{"formula": "BaLaH2OCl", "sg": "P4/nmm", "xc": "HSE06", "calculated direct gap E_g^dir [eV]": 4.36, "calculated electronic band gap E_g with SOC included [eV]": 4.18}